First-principles data

A (10-11) slab of Cu2LaP2 (~12 Å thick, indexed on the ordered crystal's axes, outermost La replaced by Gd) was studied in PBEsol, where its E_vac − EF equals 4.4 eV.
Within r2SCAN+D4+SOC, a neutral As vacancy (site 3 of 8) in In3Ga5As8 (R3m) (48-atom cell, from the pure elements) (remark: doubtful: it includes the strain energy of another functional's geometry) is found to have a defect formation energy of 3.7 eV.